cubic CsFeO2 was studied in spin-polarised G0W0@HSE06 (with PBE+U's spin-orbit coupling added), where its conduction-band-edge exchange splitting ΔE_ex (G₀W₀/HSE06 + SOC) equals 0.00 eV, its HSE06+G0W0 band gap with spin-orbit coupling equals 5.66 eV and its separation between the CBM and the lowest empty d state in spin-orbit-corrected one-shot GW starting from HSE06 equals 0.34 eV. Within spin-polarised G0W0@HSE06 (with PBE+U's spin-orbit coupling added), Co3 F8 (space group Cmmm, orthorhombic) is found to have a conduction-band-edge exchange splitting ΔE_ex (G₀W₀/HSE06 + SOC) of 3.38 eV, a HSE06+G0W0 band gap with spin-orbit coupling of 3.68 eV and a separation between the CBM and the lowest empty d state in spin-orbit-corrected one-shot GW starting from HSE06 of 0.00 eV.